Li$_6$SiSb (space group P4/mmm)
functional: r²SCAN
mean atomic volume: 16.0 Å³/atom